TASK predicts that a vacant oxygen site near the boundary between (001)-oriented SnO and its amorphous Al₂O₃ overlayer (depth 2.8 Å in SnO from interface 2, 4 Sn nearest neighbours) (remark: one site in one model; one charge is only metastable; the same calculation in HSE06 missed its lab check) has a transition level above valence band of SnO (+1/0) of -0.08 eV.